Q: What does PBEsol+SOC give for monoclinic Ni$_4$LiCu (No. 10)?
A: The magnetization M is 0.26 μ_B/atom.

Q: What does DFT (r2SCAN) give for Sr2CrNbO6 (C2/m) (at 6 GPa) (remark: not the ground state)?
A: The magnetization M is 0.30 μ_B/atom.